| Formula | Space group | Method | Remark | Computed energy gap [eV] | experiment |
|---|---|---|---|---|---|
| NaCaB5O9 | P2_1/c | HSE06 | - | 7.28 | - |
| MgHfRh4Zn2 | P4/mmm | r2SCAN | - | 0.00 | - |
| BaBi4Cu3O12 | Im-3 | HSE06 | - | 0.00 | - |
| Tl4OF2 | I-42m | HSE06 | - | 1.56 | - |
| Y5ScRh6 | Cmmm | r2SCAN | - | 0.00 | - |
| Pb2PdF6 | Cmce | HSE06 | - | 3.57 | - |
| Na2Ce2Cl7 | Imm2 | HSE06 | - | 1.02 | - |
| Tm3Ir4Ge13 | Pm-3n | r2SCAN | 4f levels left out | 0.00 | - |
| BaAlH5 | Pna2_1 | HSE06 | - | 3.65 | - |
| Y3VO7 | C222_1 | HSE06 | - | 2.93 | - |
| Sr6Si5N2 | Pmmn | HSE06 | - | 0.00 | - |
| ordered MnI0.5Br0.5Cl | R3m | HSE06 | - | 2.98 | - |
| Mo3Al2GeSi3 | C2 | r2SCAN | - | 0.00 | - |
| CaRh2Sn4 | Pnma | r2SCAN | - | 0.00 | - |
| ScTaV2O6 | R3 | HSE06 | - | 2.39 | - |
| PdSeS | C2/m | r2SCAN | - | 0.00 | PdSeS (PdS2 type): band gap 0.65 eV |